We ran HSE06 on Ba1 Cu1 O3 Sr1 (Pmmm) (1 + 1 superlattice) (remark: doubtful) and found that its net magnetic moment is 0.04 μB/atom.